Formula  Space group  Method  Density of states within about 0.2 eV of the Fermi energy [states/eV per atom]  G_VRH [GPa]  VRH Young's modulus [GPa]  Poisson's ratio (Hill)  Longitudinal acoustic velocity (polycrystalline average) [km/s]  Aggregate shear-wave velocity V_S [km/s]
monoclinic Ca₄Pd₄ZnCd  C2/m  PBEsol  0.414  28.57  75.34  0.319  4.251  2.194